Simulation summary

When SrPdZnAl2 in I4mm is calculated with optB88-vdW, the volume is 20.6 Å³ per atom.
We ran PBEsol on TiRuSi in Pnma and found that its density of states within about 0.4 eV of the Fermi level is 0.597 states/eV per atom, its shear modulus (Hill average) is 78.69 GPa, its Young's modulus (Hill average) is 209.4 GPa, its Poisson's ratio (Hill average) is 0.331, its longitudinal speed of sound in a polycrystal is 6.708 km/s and its transverse speed of sound in a polycrystal is 3.373 km/s.
We ran HSE06+D3 on Lu2S2BrI in Pmm2 and found that its calculated smallest direct gap is 3.622 eV.
When SnZn4S5 in Imm2 is calculated with MACE-MPA-0 (machine-learned potential) (remark: without LO-TO splitting), the highest zone-center phonon is 298 cm⁻¹.
When stannite CuMn2InSe4 ((001) biaxial strain, ε = -1.5%) is calculated with HSE06, the calculated smallest direct gap is 1.909 eV, the largest spin moment on one atom is 4.502 μB, the energy relative to the unstrained cell is 1.879 meV/atom and the mean in-plane stress, positive in tension is -0.816 GPa.
We ran revTPSS on BaCaMg6La4 in I4/mmm and found that its density of states within about 0.4 eV of the Fermi level is 1.003 states/eV per atom.
When GaAl2P3 in Imm2 is calculated with LDA, the calculated band gap is 1.44 eV.
We ran optB86b-vdW on Re2GaC in R3m and found that its formation energy is 0.33 eV per atom.
When Cu3Al3SeS5 in P31m is calculated with B3LYP, the calculated smallest direct gap is 1.093 eV.
We ran HSE06 on Sr3InO in Pm-3m ((001) biaxial strain, ε = -1%) and found that its calculated band gap is 0.00 eV.
When Si4C3Ge in I-42m (uniaxial strain ∥ [110]: +0.5%) is calculated with PBEsol, the volume is 12.5 Å³ per atom.
We ran r2SCAN on Y3O4Br in P4/mmm and found that its lowest optical phonon at the zone centre (negative if imaginary) is -40.40 cm⁻¹, its mean electronic relative permittivity is 3.962, its long-wavelength refractive index (mean over directions) is 1.990 and its birefringence (extraordinary less ordinary index) is -0.176.
When Zr3GeO8 in P-43m (on the lattice of Zr3SnO8) is calculated with PBE0, the calculated band gap is 6.28 eV.
We ran PBEsol on Sc3Sb2S in Immm and found that its volume is 21.9 Å³ per atom.
We ran HSE06 on Ag2SbGaO4 in P-3m1 (remark: without LO-TO splitting) and found that its highest zone-center phonon is 646 cm⁻¹.
When CuCdInS3 in Cm is calculated with PBEsol, the bulk modulus is 70 GPa.
We ran r2SCAN+rVV10 on WRe2S5Te in P3m1 and found that its density of states within about 0.2 eV of the Fermi level is 0.407 states/eV per atom, its spin polarisation near the Fermi level is 23.44 % and its largest spin moment on one atom is 0.773 μB.
We ran SOGGA on Sn2GeSi in P-4m2 (2 GPa) (remark: doubtful: the gap is so narrow that the bands may be crossed or inverted) and found that its calculated smallest direct gap is 0.224 eV.
When Ti2AgPdGa2 in P-6m2 (at 12 GPa) is calculated with r2SCAN, the lowest optical phonon at the zone centre (negative if imaginary) is 83.76 cm⁻¹.
When InGa2Al2N5 in Imm2 is calculated with r2SCAN, the electron effective mass is 0.22 electron masses.
We ran r2SCAN+SOC on Cu2Ga3 in P-3m1 and found that its volume is 14.9 Å³ per atom.
When Sn2Hg2ZnS5 in R3m is calculated with HLE17, the calculated band gap is 0.91 eV.
When Ba2InPO6 in Fm-3m is calculated with HSE06, the calculated smallest direct gap is 2.302 eV.
When MgZn4Se2Te3 in R3m (uniaxial strain ∥ [1-100]: +1%) is calculated with SevenNet-l3i5 (machine-learned potential), the lowest optical phonon at the zone centre (negative if imaginary) is 29.15 cm⁻¹.